DFT (r2SCAN) run on amorphous In-Ga-Zn-O (In:Ga:Zn = 1:2:1), O atom (bonded to 2 Ga and 1 Zn; 2.97 Å from the defect) at interstitial H (charge -1; as H on metal; nearest metals In at 1.7 Å, Ga at 1.8 Å, Ga at 2.5 Å, Zn at 3.1 Å and Ga at 3.4 Å) (remark: such values missed their lab check; a learned potential made the glass; usually not the lowest form at this charge; includes a lasting rearrangement of the glass) finished: quadrupole coupling C_Q of ¹⁷O = 6.56 MHz, field-gradient asymmetry η = 0.17
LAK on r2SCAN geometries run on amorphous In-Ga oxide (In:Ga = 3:1), O atom (bonded to 4 In at 2.11 to 2.28 Å), defect-free, quenched sample 6 (remark: such values missed their lab check; a learned potential made the glass) finished: quadrupole coupling C_Q of ¹⁷O = -1.14 MHz
r2SCAN with semicore states run on amorphous In-Zn-O with In:Zn = 1:2, O atom (bonded to 4 In at 2.12 to 2.34 Å), quenched sample no. 4, free of defects (remark: such values missed their lab check; a learned potential made the glass) finished: quadrupole coupling C_Q of ¹⁷O = 2.54 MHz
LAK on r2SCAN geometries run on amorphous Ga-Zn-O with Ga:Zn = 1:1, O atom (bonded to 1 Ga and 2 Zn; 2.54 Å from the defect) at an O vacancy with one H 2.2 Å away (charge -1; as H on metal; the missing O was bonded to 2 Ga and 2 Zn; the metals nearest to the vacant site are Ga at 1.4 Å, Ga at 1.6 Å, Zn at 2.1 Å, Zn at 2.6 Å and Zn at 2.7 Å) (remark: such values missed their lab check; a learned potential made the glass; metals trap two of the electrons) finished: quadrupole coupling C_Q of ¹⁷O = 4.82 MHz